Simulation summary

Compound & Symmetry & System & Method & Average volume per atom [Å3/atom] \\
\hline
CdPbSeTe & No. 160 & +0.8% uniaxial strain parallel to [0001] & DFT-PBEsol & 28 \\
NbPb$_{2}$ScO$_{6}$ & No. 38 & (100) plane strained biaxially by -1% & DFT-PBE & 14 \\